Simulation summary

With PBEsol, we obtain for CuV2O4 (space group Fd-3m, #227) (remark: not the ground state) a stiffness matrix element C44 of 35.28 GPa, a largest local spin magnetic moment μ_spin of 1.073 μ_B, a Poisson's ratio from the Hill-averaged bulk and shear moduli of 0.401, an aggregate compressional wave velocity VP of 6.342 km/s, a vt (polycrystal) of 2.583 km/s and a Debye temperature from elastic constants of 403.8 K.
Calculations on Mg2Ti2Zr (space group I4/mmm, #139) with PET-OMAD-S (machine-learned potential) (remark: doubtful: it relaxed to a cell whose proportions differ from the given one's by over 8%) yield a stiffness matrix element C44 of 51.90 GPa, a Poisson's ratio from the Hill-averaged bulk and shear moduli of 0.344, an aggregate compressional wave velocity VP of 4.824 km/s, a vt (polycrystal) of 2.350 km/s and a Debye temperature from elastic constants of 290.9 K.
Calculations on ZrTa2W3 (space group P4/mmm, #123) with SevenNet-0 (machine-learned potential) yield a stiffness matrix element C44 of 32.95 GPa, a Poisson's ratio from the Hill-averaged bulk and shear moduli of 0.427, an aggregate compressional wave velocity VP of 4.123 km/s, a vt (polycrystal) of 1.472 km/s and a Debye temperature from elastic constants of 191.1 K.
Calculations on ScPtCuIn (space group F-43m, #216) with HSE06 yield a stiffness matrix element C44 of 72.92 GPa and a Poisson's ratio from the Hill-averaged bulk and shear moduli of 0.347.
Calculations on Ba2Ag2SeTeH2 (space group P4mm, #99) with PET-MAD-S 1.6+D3(BJ) (machine-learned potential) yield a stiffness matrix element C44 of 26.65 GPa, a Poisson's ratio from the Hill-averaged bulk and shear moduli of 0.265, an aggregate compressional wave velocity VP of 3.280 km/s, a vt (polycrystal) of 1.855 km/s and a Debye temperature from elastic constants of 215.8 K.
Calculations on TaRhZn2 (space group P4mm, #99) with PET-OMat-S (machine-learned potential) yield a stiffness matrix element C44 of 80.07 GPa, a Poisson's ratio from the Hill-averaged bulk and shear moduli of 0.337, an aggregate compressional wave velocity VP of 4.103 km/s, a vt (polycrystal) of 2.034 km/s and a Debye temperature from elastic constants of 273.8 K.
With PET-OMat-S+D3(BJ) (machine-learned potential), we obtain for lithium thiogallate (space group I-42d, #122) a stiffness matrix element C44 of 36.30 GPa, a Poisson's ratio from the Hill-averaged bulk and shear moduli of 0.294, an aggregate compressional wave velocity VP of 5.194 km/s, a vt (polycrystal) of 2.804 km/s and a Debye temperature from elastic constants of 346.3 K.
Calculations on InGa5AlSb7 (space group R3m) with PET-OMat-S (machine-learned potential) yield a stiffness matrix element C44 of 23.26 GPa, a Poisson's ratio from the Hill-averaged bulk and shear moduli of 0.248, an empirical Vickers hardness estimate of 3.897 GPa, an aggregate compressional wave velocity VP of 3.870 km/s, a vt (polycrystal) of 2.239 km/s and a Debye temperature from elastic constants of 235.7 K.